Computed values

CaAl2O4 (space group P21/m), Sn substituting for Al (site 1 of 2), 1 in 8 / EV93 / calculated widest gap in the density of states around E_F: 3.182 eV / calculated HOMO-LUMO gap: 0.366 eV
NbMo2Pt (space group P4_2/mmc, #131), substitutional iron impurity at the molybdenum site (Fe_Mo), 1 in every 16 substituted / DFT (PBEsol) / mean density of states in a window of roughly ±0.4 eV centred on E_F: 1.083 states/eV per atom / electron spin polarization in an energy window around E_F: -3.99 % / total spin magnetic moment of the cell: 1.332 Bohr magnetons / largest on-site spin moment: 1.908 Bohr magnetons
CrRh2Te4 (space group C2/m), (001) surface, 11.8 Å film / DFT (r2SCAN) / magnetic moment: 0.47 Bohr magnetons per atom
CsBr (space group P63/mmc), (10-10) surface, 12.9 Å film / rMS-RPBEl (remark: doubtful: it includes the strain energy of another functional's geometry) / surface energy σ: 0.10 J m⁻²
Ni5Ga2Sb (space group I4/mmm), neutral Ga-on-Sb antisite, 32-atom cell, from the pure elements / PET-OMat-S (machine-learned potential) / energy of formation: -0.55 eV
ZrTiPdIn (space group P4mm), (110) surface, 12.8 Å film / DFT (r2SCAN) / surface energy σ: 1.41 J m⁻²
Ti3MoC3N (space group R3m, #160), (11-20)-oriented surface, 4.5 Å thick film / hybrid DFT (HSE06) (remark: doubtful: it includes the strain energy of another functional's geometry) / surface energy σ: 3.47 J m⁻²
ordered Ga2Si0.5Ge0.5Te (space group I-4, #82) / hybrid DFT (HSE06) / V/N: 26.4 Å3/atom